Computed values

At the r²SCAN+rVV10 level, the band of the Si-O stretch of OH bonded to Si (mixed with the motion of the slab's own bonds; the lower in wavenumber of 2 such; one mode per cell) at the reacting site before the step O-HfCl3* + H2O → O-HfCl2(OH)* + HCl (earlier: HfCl4 binds at O-H and loses Cl as HCl) on α-cristobalite SiO2(101) with 4.9 single silanols per nm² (1.6 nm² cell) shows an average interatomic distance in the bonds that stretch of 1.634 Å, a Cartesian interatomic force constant along the bond of 25.3 eV/Å² and a relative contribution of the named vibration to the band of 73 %.
According to r²SCAN+rVV10, the band of the Si-Ge stretch of GeH3 bonded to Si (mixed with the motion of the slab's own bonds; one mode per cell) at the reacting site after the step GeH4(g) → GeH3* + H* (at the two atoms of one dimer (bare Si and bare Si)) on adsorbate-free Si(001)-(2x1) (2.4 nm² cell) (remark: the product may have lower forms) has an average interatomic distance in the bonds that stretch of 2.385 Å, a Cartesian interatomic force constant along the bond of 8.3 eV/Å² and a relative contribution of the named vibration to the band of 50 %.